DFT results

1. amorphous InGaZnO4 cooled from the melt at 270 K/ps, O atom (bonded to 1 In, 1 Ga and 1 Zn; 3.82 Å from the defect) at an O vacancy (charge +2; the missing O was bonded to 1 In, 1 Ga and 2 Zn; nearest metals In at 2.2 Å, Ga at 2.4 Å, Zn at 2.4 Å, Zn at 2.5 Å and In at 3.6 Å): r²SCAN (remark: such values missed their lab check; a learned potential made the glass; the sign means little, as η is near 1) ¹⁷O quadrupole coupling constant (C_Q) -4.47 MHz, quadrupole asymmetry parameter η 0.93